formula	symmetry	case	method	remark	result
cinnabar-type mercury selenide	-	-	DFT-LDA	-	lowest optical phonon at the zone centre (negative if imaginary) 28.80 cm⁻¹
Rh7Cd	Fm-3m	-	DFT (PBEsol)	-	lowest optical phonon at the zone centre (negative if imaginary) 88.66 cm⁻¹
Mn₄GaAl₃ intermetallic	Pmmm	nonmagnetic calculation	DFT (PBEsol)	-	density of states within about 0.4 eV of the Fermi level 1.815 states/eV per atom; energy relative to the ferromagnetic start 346.5 meV per Mn atom
HfSeTe	P2₁/m	-	optB88-vdW	-	density of states within about 0.2 eV of the Fermi level 0.099 states/eV per atom
Ca₂Cu₃AlPb₄ intermetallic	P-4m2	-	DFT-LDA	-	density of states within about 0.2 eV of the Fermi level 0.373 states/eV per atom
Fe₂Mn₃Pt₂Ni intermetallic	Pmm2	ε_biax = +3% in the (001) plane	SCAN+rVV10	-	calculated band gap 0.00 eV
Cr₃Au₅ intermetallic	Cmmm	-	MS1	not the ground state	net moment 1.59 μB per atom
neptunium platinum germanide (NpPt₂Ge₂)	I4/mmm	-	MACE-MPA-0 (machine-learned potential)	not the ground state	energy of formation -0.47 eV per atom
cesium rubidium copper fluoride (CsRbCu₂F₆)	I422	6 GPa	rVV10	-	calculated band gap 0.00 eV
copper magnesium chloride (Cu₂MgCl₄)	Aem2	-	PET-OMat-S+D3(BJ) (machine-learned potential)	-	volume 21.3 Å³ per atom
KTlMnSnI₆	R3	in the unit cell of TlAgMnSnI₆	hybrid DFT (HSE06)	-	largest spin moment on one atom 4.522 μB
Sb₂AlP₂As	I4/mmm	-	DFT (r2SCAN)	-	energy of formation 0.03 eV per atom
Ru₆CoNi₃ intermetallic	P4mm	-	DFT (r2SCAN)	-	density of states within about 0.2 eV of the Fermi level 1.192 states/eV per atom; spin polarisation near the Fermi level -8.42 %; largest spin moment on one atom 1.460 μB
barium tin telluride (Ba₂SnTe₃)	C2/c	-	B1WC	-	calculated band gap 2.46 eV
niobium molybdenum rhenium sulfide (Nb₂MoReS₈)	P3m1	-	rVV10	-	energy of formation -0.91 eV per atom
Sn₃Ge₃Pb₂	R3m	-	DFT (r2SCAN)	-	density of states within about 0.2 eV of the Fermi level 0.104 states/eV per atom
lead strontium scandium oxide (PbSrSc₄O₈)	P-31m	in the unit cell of BaSrSc₄O₈	DSH	-	calculated band gap 5.45 eV
AlB₅N₆	P3m1	ε_biax = -2.4% in the (10-10) plane	GW (G₀W₀@PBE)	-	calculated smallest direct gap 6.573 eV
NiIn₅ intermetallic	Pmma	-	hybrid DFT (HSE06)	-	calculated band gap 0.00 eV
cobalt aluminum germanide (Co₄Al₃Ge)	P4/mmm	10 GPa	DFT (PBEsol)	-	volume 10.9 Å³ per atom
Tb2O3	P-3m1	-	HSE12s	-	net moment 2.40 μB per atom
sodium silver chromium oxide (NaAgCrO₄)	I-4	-	PET-MAD-S 1.6 (machine-learned potential)	-	volume 17.2 Å³ per atom
lanthanum thallium sulfide (LaTlS₂)	P2/m	ordered P2/m structure with 67% unlike-atom pairs	MACE-MPA-0 (machine-learned potential)	-	energy relative to the R-3m order 201.8 meV/atom
Ru₅Co₃PtNi intermetallic	P4mm	-	DFT (r2SCAN)	-	density of states within about 0.2 eV of the Fermi level 1.135 states/eV per atom; spin polarisation near the Fermi level -8.30 %; largest spin moment on one atom 1.464 μB
GeSc2Se4	-	sheet	DFT-LDA	doubtful	work function 5.39 eV
BaFeSO₆	P312	-	M08-SO	-	net moment 0.22 μB per atom
V₄Pd intermetallic	Fmmm	8 GPa	DFT (r2SCAN)	-	density of states within about 0.2 eV of the Fermi level 1.133 states/eV per atom
cadmium zinc telluride (CdZn₂Te₃)	P3m1	-	DFT (PBEsol)	-	elastic constant C33 85.76 GPa; elastic constant C44 16.56 GPa; Poisson's ratio (Hill average) 0.316; longitudinal speed of sound in a polycrystal 3.534 km/s; transverse speed of sound in a polycrystal 1.832 km/s; elastic Debye temperature 196.5 K
AlPSe	P21/m	-	RS-DDH	-	calculated smallest direct gap 1.769 eV
Ba₂TiSTe₂Se	Immm	-	PET-MAD-S 1.6 (machine-learned potential)	-	bulk modulus 45 GPa
HfCrIr₂ intermetallic	P2/m	-	optB88-vdW	-	density of states within about 0.2 eV of the Fermi level 0.794 states/eV per atom
nickel tin arsenide (Ni₅SnAs₂)	Immm	-	HSE12s	-	volume 13.3 Å³ per atom